First-principles data

RuO2 (space group P42/mnm), -0.75% biaxial strain in the (001) plane
functional: DFT-PBEsol
density of states within about 0.2 eV of the Fermi level: 0.567 states/eV per atom
energy relative to the unstrained cell: 1.612 meV/atom
mean in-plane stress, positive in tension: -3.309 GPa

Ni2SrBaO6 (space group Fm-3m)
functional: DFT-r2SCAN
remark: doubtful
density of states within about 0.4 eV of the Fermi level: 0.794 states/eV per atom
spin polarisation near the Fermi level: -51.59 %